Computed values

According to r2SCAN, a Ga atom (with a share of the trapped electrons; neighbours O at 1.90, 1.90 and 1.91 Å; nearest metal Zn at 2.49 Å; 1.42 Å from the defect) at an O vacancy (charge 0; the missing O was bonded to 2 Ga and 2 Zn; nearest metals Ga at 1.4 Å, Zn at 1.6 Å, Zn at 2.3 Å, Ga at 2.4 Å and Zn at 3.5 Å) in amorphous InGaZnO4 (remark: such values missed their lab check; a learned potential made the glass) has a nuclear quadrupole coupling constant C_Q of ⁷¹Ga of -15.6 MHz and an EFG asymmetry parameter η of 0.78.